the gas-phase dissociation FSO3H⁻ (in loosely held pieces) → SO2F⁻ + OH, parent molecule: fluorosulfonic acid; ωB97M-V//ωB97X-D3(BJ) (remark: not checked against measurements); ΔE of dissociation at 0 K: 2.11 eV
Cu_3/β-Si3N4(10-10), NH2 density 4.5 nm⁻², NH density 4.5 nm⁻², most stable configuration found, no reaction with the surface; DFT-PBEsol (remark: the same calculation in r2SCAN+rVV10 missed its lab check); energy per atom relative to the bulk metal: 1.79 eV; E_b = (E_slab + n E_atom − E_cluster/slab)/n: 2.29 eV
gas-phase dissociative ionization e⁻ + ZrCl3(OiPr) → ZrCl3⁺ + OiPr + 2 e⁻; r2SCAN-D4//ωB97X-D3(BJ) (remark: not checked against measurements); reaction threshold energy from thermochemistry at 0 K: 12.72 eV
[B(HO2)2(OH)2]⁻ anion in water, tetrahedral, singlet, ligand bound by 2 O, protonated at O ×2; ligand, in any protonation state: peroxide; B3LYP-D4/C-PCM with no outer waters; harmonic wavenumber of the highest-frequency mode: 3821 1/cm
prereaction complex for the ligand exchange SiH(CH3)3(g) + AlCl3(g) → SiHCl(CH3)2(g) + Al(CH3)Cl2(g), spin-zero state; ωB97M-V//ωB97X-D3(BJ) (remark: not checked against measurements); relative enthalpy at 298 K (vs. separated reactants): -58.1 kJ mol⁻¹
gaseous TaCl4(NHMe), name: tetrachloro(methylamido)tantalum; binary-encounter-Bethe (BEB) theory on Hartree-Fock orbitals with an ωB97M-V threshold (remark: not checked against measurements; Hartree-Fock's electronic state may differ from DFT's); total ionization cross section at an incident electron energy of 12 eV: 0.232 Å²; total ionization cross section at an incident electron energy of 15 eV: 1.95 Å²; total ionization cross section at an incident electron energy of 20 eV: 6.81 Å²; total ionization cross section at an incident electron energy of 30 eV: 13.5 Å²; total ionization cross section at an incident electron energy of 50 eV: 19.1 Å²; total ionization cross section at an incident electron energy of 70 eV: 20.3 Å²
CoSi (P213), free-standing 0.55 nm diameter [110] nanowire, 14 atoms per repeat, as Co7Si7; RPBE on rescaled r2SCAN geometries (remark: partly reconstructed from the ideal cut); density of states at the Fermi level: 1.03 states/(eV atom)
amorphous InGaZnO4 with a low mass density of 4.75 g cm⁻³, Ga atom (bonded to 4 O; 3.05 Å from the defect) at interstitial H (charge -1; as a hydroxyl; nearest metals Ga at 2.3 Å, In at 2.6 Å, Zn at 3.0 Å, Ga at 3.1 Å and In at 3.1 Å); HSE06 on r2SCAN geometries (remark: such values missed their lab check; a learned potential made the glass; metals trap two of the electrons, and in HSE06 such forms are almost never as stable as charge +1); ⁷¹Ga quadrupolar coupling constant C_Q: -14.3 MHz
amorphous indium gallium zinc oxide with an atomic ratio of In:Ga:Zn = 1:3:2, O atom (neighbours Zn at 1.93 Å (which has 4 O), Zn at 1.98 Å (4 O), Zn at 1.99 Å (4 O), Zn at 2.00 Å (4 O)), sample 7, generated by quenching, no defect introduced; HSE06 ΔSCF on r2SCAN geometries (remark: not checked against measurements; a learned potential made the glass); O 1s XPS binding energy shift vs. the mean over O atoms in the defect-free film: -0.50 eV
breaking of the Si-O bond in a cluster model of SiO2, Si(OSiH3)(OH)2-OSiH3, by aqueous H2O2 along a pathway that preserves the latter's O-O bond, microsolvated by 3 extra waters, 1 mol/L etchant, associative route; B3LYP-D4/C-PCM (remark: this method missed its lab check); free energy difference at 25 °C between the two points that fix the ωB97M-V barrier (upper minus lower): 86.2 kJ mol⁻¹
monoclinic ZrO2, Te on the O site, charge 0, on the O site with 3 Zr at 2.05 to 2.16 Å, atom: Zr with 6 O at 2.04 to 2.42 Å and 1 Te at 2.61 Å, 2.6 Å from the defect; r2SCAN ΔSCF (remark: such values missed their lab check, which had only other elements); Zr 3d core-level binding energy shift from the defect-free crystal: -0.70 eV; Zr 3d BE shift due to initial-state effects, relative to the perfect lattice: -0.31 eV; final-state contribution to the Zr 3d core-level shift relative to the perfect crystal: -0.39 eV
substitutional Pt at the Ni site 1.4 Å below the Al-terminated NiAl(100) surface; RPBE on rescaled rev-vdW-DF2 geometries (remark: the same calculation in rev-vdW-DF2 missed its lab check on pure metals); solute segregation energy (zero at the corresponding site 4.3 Å deep, negative where this site is more stable): -0.13 eV
unsupported (110) slab of rutile SnO2 (space group P42/mnm) containing 4 cation layers, 2×1 cell, with 2 × (O replaced by 2 F) on each face per 43 Å² cell; one-shot HSE06 on r2SCAN+rVV10 orbitals and geometries (remark: not checked against measurements; a one-shot gap may be too wide; the k-mesh can miss a band edge); mean electron affinity of the two faces: 7.61 eV; computed band gap (counting any surface states): 3.23 eV
H/Si(100)-(2×1) at 1 ML coverage (one H on each dimerized Si), band of the twist of CH2 bonded to C and Si (mixed with the rock of CH3 bonded to C; the higher in wavenumber of 2 such; one mode per cell) at the reacting site after the step Si-H* + Si(nPr)Cl3 → Si-Si(nPr)Cl2* + HCl, A_cell = 1.2 nm²; rev-vdW-DF2 (remark: the product may have lower forms); vibrational frequency in the harmonic approximation: 1190 1/cm
AlN(0001) with 75% of the surface Al atoms bearing NH2 and 25% bearing NH3, reaction Ru(PhEt)(Et-chd) → Ru(PhEt)* + Et-chd (Ru(PhEt)(Et-chd) = (1-ethyl-1,4-cyclohexadiene)(ethylbenzene)ruthenium), surface cell area 1.00 nm², p = 10 Pa; transition-state theory on r2SCAN+rVV10 (remark: this method missed its lab check on sticking probabilities; a lower path may exist; an upper limit; crowded by its periodic images; from a constrained structure, not a true saddle; the polar slab has an unscreened field; with estimated vibrations); E_a(from adsorbed state, 250 °C) in the Arrhenius rate law: 2.13 eV; log10 of the prefactor of the reaction from the adsorbed state in s⁻¹ at 250 °C: 10.5; log10(k/s⁻¹) from the adsorbed state at 250 °C: -10.1
amorphous Ta2O5 with 4.7 OH per nm², band of the O-H stretch of OH bonded to two Ta (the lower in wavenumber of 2 such; one mode per cell), 1.3 nm² cell; DFT-PBEsol (remark: one small patch, and a learned potential made the glass); average bond length for the stretching mode: 0.978 Å
p(2×2)-O/Ir(111) (0.25 ML, fcc hollow), I atom (bonded to Si) of intact adsorbed SiH2I2, surface coverage 0.98 nm⁻²; PBEsol ΔSCF on r2SCAN+rVV10 geometries (remark: not checked against measurements; at best metastable, as a reacted form is lower; a charge-transfer final state, so the main line may lie higher); I 3d5/2 BE shift (after adding the work function of the surface without adsorbates, reference: I attached to Si in SiH2I2 vapor): -2.41 eV
amorphous SiO2 with 4.1 OH per nm², reaction O-H* + Ru(cymene)(chd) → O-Ru(cymene)(chd·H)* (Ru(cymene)(chd) = (1,3-cyclohexadiene)(p-cymene)ruthenium) at a full inhibitor layer of (dimethylamino)trimethylsilane (bound by SiMe3(NMe2) + H* → SiC3H9* + C2H7N; 2.8 per nm²), 1.45 nm² cell; rev-vdW-DF2//r2SCAN+rVV10 (remark: not checked against measurements; a spectator ligand has slipped on or left its metal; one patch of a glass that a learned potential made; the slab has a lower form); saddle-point energy relative to the isolated reactants: 2.50 eV; surface reaction barrier starting from the adsorbed state: 3.09 eV; ΔE_TS = E_TS(with inhibitor) − E_TS(without inhibitor), best site on each surface: 2.98 eV; reaction energy before product desorption, relative to the separated reactants: 1.66 eV
gas-phase reaction Ru(tmm)(CO)3 → Ru(tmm)(CO)2 + CO, tmm: trimethylenemethane; r2SCAN+rVV10//PBE0-D3(BJ) (remark: the same calculation in ωB97M-V missed its lab check); Δ_rH(298 K): 204.8 kJ mol⁻¹
the reaction CH2NH2* → CH2* + NH2* on Si-terminated C49-TiSi2(021) (axes a < c < b); rev-vdW-DF2; C-N separation at the saddle point for the dissociating bond: 1.99 Å; absolute value of the transition-state imaginary frequency, frozen slab: 553 1/cm; net Bader charge of the adsorbate at the transition state: -0.96 e; ZPE correction to the forward barrier: -0.12 eV
the gas-phase reaction BCl3(SMe2) → BCl3 + Me2S; ωB97M(2)//PBE0-D3(BJ) (remark: this method missed its lab check); DH_298 (bond dissociation enthalpy): 64.9 kJ mol⁻¹
B2 MgAu, geometry optimized at the r²SCAN level; r2SCAN with spin–orbit coupling; ballistic-limit conductance per cross-sectional area, current crossing the (001) plane: 0.799 ×10¹⁵ S/m²; ballistic-limit conductance per cross-sectional area, current crossing the (110) plane: 0.834 ×10¹⁵ S/m²; ballistic-limit conductance per cross-sectional area, current crossing the (111) plane: 0.878 ×10¹⁵ S/m²
I in place of one Ru atom in the top plane of the Ru(0001) surface, I relaxes off the site; BEEF-vdW on rescaled rev-vdW-DF2 geometries (remark: the same calculation in rev-vdW-DF2 missed its lab check on pure metals); formation energy of substitutional I on the Ru site relative to HI(g) − 1/2 H2(g) and Ru(s): -0.87 eV; solute segregation energy (zero at the corresponding site 4.2 Å deep, negative where this site is more stable): -4.52 eV
hexagonal La2O3 (P-3m1), complex of a La vacancy defect and a H interstitial, charge state -2; DFT-r2SCAN (remark: such values missed their lab check); O 1s binding energy shift relative to defect-free bulk in the initial-state approximation (single atom 3.8 Å from the defect centre): -0.17 eV; O 1s binding-energy shift from the defect-free crystal in the initial-state approximation (average of 2 atoms 4.1 Å from the defect center): -0.11 eV
CCHCHCHCHCC(ads) → CCCHCHCHCC(ads) + H(ads) on the Mo(110) surface; r2SCAN+rVV10//rev-vdW-DF2 (remark: not checked against measurements); reaction energy at infinite separation of the adsorbed species: -0.22 eV
wurtzite ZnO, complex of Sn on the Zn site and a Zn vacancy defect, charge +1, spin 1/2, about C1 symmetry, nucleus: O with 3 Zn at 2.00 to 2.01 Å, with the most spin; DD-PBE0 on HSE06 geometries; ¹⁷O A_iso: -52.1 MHz; ¹⁷O anisotropic HFCC A_aniso (A∥ = A_iso + 2A_aniso): -125 MHz; eQV_zz/h at the ¹⁷O nucleus: -13.0 MHz; net spin within the atom's Voronoi cell: 0.849 electrons
amorphous indium gallium zinc oxide with an atomic ratio of In:Ga:Zn = 2:2:1, O atom (bonded to 2 In and 1 Ga; 1.91 Å from the defect) at interstitial H (charge +1; as a hydroxyl; nearest metals In at 2.6 Å, Ga at 2.6 Å, In at 2.7 Å, Ga at 2.7 Å and Ga at 3.0 Å); HSE06 on r2SCAN geometries (remark: such values missed their lab check; a learned potential made the glass); ¹⁷O quadrupole coupling C_Q (eQV_zz/h): 3.54 MHz
rutile TiO2, (110) film strained 50% of the way to the lattice of RhO2, space group Ima2, the ideal rutile cell's axes a ≤ b, single domain at 0 K and fixed strain; r2SCAN+rVV10 with PBEsol's Born charges and ε∞ (remark: this method missed its lab check; functionals disagree on how polar it is; undoped rutile TiO2 comes out much too soft); minimum eigenvalue of the total (electronic + ionic) dielectric tensor: 263; middle principal value of the diagonalised static permittivity tensor: 300; highest principal value of the static permittivity tensor: 5890
an O vacancy with added 2 F near the interface of amorphous Al2O3 on amorphous InGaZn4O7, 5.2 Å into the amorphous Al2O3 from interface 1; DFT-HSE06 (remark: one site in one model; shallow levels aren't counted; includes a wider rearrangement of the stack); equilibrium charge state over the entire bandgap of amorphous InGaZn4O7: 0.00 e
an isolated pair of neutral H and Se atoms, lowest electronic state found, spin-unrestricted; scalar-relativistic r2SCAN; N_α − N_β at R = 0.05 Å: 1; N_α − N_β at R = 0.07 Å: 1; N_α − N_β at R = 0.1 Å: 1; N_α − N_β at R = 0.125 Å: 1; N_α − N_β at R = 0.15 Å: 1; N_α − N_β at R = 0.2 Å: 1
Ir/TaN/Ir trilayer of fcc Ir(111) and N-terminated rock-salt TaN(111), 7 atomic planes thick, stack listed bottom to top, 4:3:4 surface unit cells, maximum strain 0.7%, twist between close-packed rows of successive crystals 30° then 30°, leads twinned; LAK + Landauer transport (remark: the same calculation in r2SCAN missed its lab check on sharp joins of pure metals; an idealized interface; a lower structure may exist); resistance-area product: 3.70 fΩ m²; 1 − T̄ (T̄ = mean electron transmission probability): 87.3 %; G/A (Landauer): 0.2360 ×10¹⁵ S/m²
a free-standing (110) film of 4 cation layers cut from tetragonal (P42/nmc) Hf0.5Zr0.5O2, indexed on a 3.6 × 3.6 × 5.2 Å cell, Hf and Zr in alternate planes, with 2 × (O replaced by 2 F) on each face per 26 Å² cell; one-shot HSE06 on r2SCAN+rVV10 orbitals and geometries (remark: not checked against measurements); total energy of the corresponding bulk phase relative to the bulk m-phase (P21/c): 125.9 meV per cation